DFT results

rev-vdW-DF2 run on subsurface interstitial N under the Al-terminated γ-TiAl(110) surface, indices of the four-atom cell, 1.5 N atoms/nm², most stable site 2.15 to 5 Å deep finished: maximum host-atom displacement Δr_max = 0.10 Å, lattice distortion energy of the host = 0.14 eV